DFT results

BLYP gives α-manganese sulfide [Fm-3m] (remark: in its own antiferromagnetic order) a magnetization M of 0.00 Bohr magnetons per atom.

HSE06+D3 predicts that WCl4 (tungsten tetrachloride) [C2/m] has a magnetization M of 0.00 Bohr magnetons per atom.